DFT results

Within HSE06, Li6AsS5At (P1) is found to have a computed band gap of 2.28 eV.

Within r2SCAN+U, Ba2MnTaO6 (C2/c) is found to have a computed band gap of 1.18 eV.

Within r2SCAN, Mg9Ge5 (R-3) is found to have a computed band gap of 0.32 eV.

Within HSE06, C10H12N2O5 (P2_1) is found to have a computed band gap of 4.65 eV.

Within r2SCAN+U, Ce5V2O12 (P1) is found to have a computed band gap of 0.00 eV.

Cs2Rb2OI2 (I4/mmm) was studied in HSE06, where its computed band gap equals 2.36 eV.

NaLiNpBr6 (P-31c) was studied in r2SCAN+U, where its computed band gap equals 1.95 eV.

SrFeIrO6 (P312) was studied in HSE06, where its computed band gap equals 1.78 eV.

TlAsS2O8 (R-3) was studied in HSE06, where its computed band gap equals 5.25 eV.

YPd2F8 (C2/m) was studied in HSE06, where its computed band gap equals 0.00 eV.

Within HSE06, Ba3CoN2F (P4/mmm) is found to have a computed band gap of 0.21 eV.

MnBr2Cl (Pnna) was studied in r2SCAN+U+rVV10, where its computed band gap equals 0.00 eV.

YbMnF5 (C2/c) was studied in HSE06, where its computed band gap equals 2.32 eV.

Within HSE06, PbTi2O6 (C2/m) is found to have a computed band gap of 2.23 eV.

CoAu3(NH3)6(CN)6·2H2O (P-1) was studied in HSE06, where its computed band gap equals 3.65 eV.

AsP3 (R3m) was studied in HSE06, where its computed band gap equals 0.67 eV.

PbHgI2 (R3m) was studied in HSE06, where its computed band gap equals 2.32 eV.

Within HSE06, MnV3S6 (P6_322) is found to have a computed band gap of 0.55 eV.

Sr2Zn3AlSn4 (P-4m2) was studied in r2SCAN, where its computed band gap equals 0.00 eV.

BaCaCdSe3 (Cmcm) was studied in HSE06, where its computed band gap equals 2.74 eV.

Within r2SCAN+rVV10, KAg2YCl6 (R3) is found to have a computed band gap of 3.04 eV.

Ni4GaGe3 (Pmc2_1) was studied in r2SCAN, where its computed band gap equals 0.00 eV.

Within HSE06, Rb2VBr2Cl4 (I4/mmm) is found to have a computed band gap of 1.91 eV.

Within HSE06, NaPb2BiBr8 (P2/m) is found to have a computed band gap of 3.18 eV.